alpha-Al₂O₃ (R3̄c), Ga_Al–Zn_Al pair, q = +1, S = 1, approximate C1 symmetry
functional: r²SCAN on HSE06 geometries
remark: HSE06, which gave the structure, may spread the hole too far
total spin population on the Al atoms: -0.03 electrons
total spin population on the Ga atoms: 0.00 electrons
total spin population on the O atoms: 1.85 electrons
total spin population on the Zn atoms: 0.18 electrons

wurtzite AlN (P63mc), Os on Al's site, charge +2, spin 1/2, about Cs symmetry
functional: DD-PBE0 on HSE06 geometries
total spin population on the Al atoms: 0.07 electrons
total spin population on the N atoms: 0.28 electrons
total spin population on the Os atoms: 0.66 electrons